Calculations on Mg₂ZnO₃ (space group Immm, no. 71) with HSE06 yield a theoretical smallest direct gap of 5.38 eV.
Calculations on BiMg₂Se₃F (space group P2₁/m, no. 11) with r2SCAN+rVV10 yield a mass per unit volume of 5.54 g cm⁻³, a decomposition energy ΔEd (compound minus competing phases) of 59 meV/atom and an atomisation energy per atom of 3.73 eV/atom.
With r2SCAN, we obtain for Y₂Ge (space group Amm2, no. 38) a magnetic moment of 0.19 μB/atom.
Calculations on copper molybdate (space group Pnma, no. 62) with r2SCAN+U+rVV10 yield an incompressibility of 53 GPa. In the lab, CuMoO4 (α, P-1) shows a bulk modulus of 67 GPa (powder, second-order Birch-Murnaghan fit, B0' fixed at 4, high-pressure XRD).
Calculations on the (0001) surface of ordered Zr₀.₅Ti₁.₅MoFe₆ (space group P-62m, no. 189) with r2SCAN yield a specific surface energy of 2.55 J/m².
Calculations on Ca₂AlOsO₆ (space group P2₁/c, no. 14) with r2SCAN yield a shear modulus G of 102 GPa and a Young's modulus of elasticity of 261 GPa.
With r2SCAN, we obtain for the (110) surface of ZrMo3N (space group P4/mmm) a specific surface energy of 2.29 J/m².
Calculations on WCuSi (space group Pnma) with r2SCAN yield an E_form of 0.00 eV/atom.
With HSE06, we obtain for post-perovskite CaPtO₃ a theoretical band gap of 3.11 eV.
With r2SCAN, we obtain for BaCoN (space group Pbcm, no. 57) a magnetic moment of 0.00 μB/atom.
With r2SCAN, we obtain for Lu₃Sc₃V₆Ge₅Si (space group Imm2, no. 44) an E_form of -0.68 eV/atom.
Calculations on InAlSnO4 (space group C2/m) with r2SCAN yield a magnetic moment of 0.00 μB/atom.
Calculations on W₂MoN₆ (space group R32, no. 155) with r2SCAN yield a magnetic moment of 0.00 μB/atom.
With HSE06+D3, we obtain for MnAuNbS₄ (space group P3m1, no. 156) (remark: the magnetic order is undecided) a magnetic moment of 0.00 μB/atom.
With r2SCAN, we obtain for CaZn₃S₄ (space group I-42m, no. 121) a magnetic moment of 0.00 μB/atom.
With r2SCAN+rVV10, we obtain for HfCO₄ (space group P2₁, no. 4) a mass per unit volume of 5.72 g cm⁻³, a decomposition energy ΔEd (compound minus competing phases) of 67 meV/atom and an atomisation energy per atom of 6.86 eV/atom.